With harmonic transition-state theory on rev-vdW-DF2, we obtain for the reaction Ir(acac)(CO)2* → Ir(acac)(CO)* + CO* on Ir(111) precovered with 2.5 acac per nm² (1.61 nm² cell, acac: acetylacetonate) (remark: this method missed its lab check on clean surfaces' barriers; may be too fast, as any rise to the separated fragments isn't counted) a log10(k_1/s⁻¹), forward step, T = 200 °C of 11.8, a log10(k_1/s⁻¹), forward step, T = 300 °C of 12.1, a log10(k_1/s⁻¹), forward step, T = 400 °C of 12.3 and a log10 of the reactive sticking coefficient at 300 °C, neglecting site blocking by the layer of 0.0.